Simulation summary

r2SCAN+rVV10 predicts that orthorhombic BiAg2TeI3 (space group Amm2, no. 38) has a crystallographic density Dx of 6.47 g cm⁻³, an energy relative to competing phases of 34 meV atom⁻¹ and a cohesive energy of 2.55 eV atom⁻¹.
r2SCAN gives trigonal Gd2ONF (space group P3m1, no. 156) a net spin moment of 0.00 μB per atom.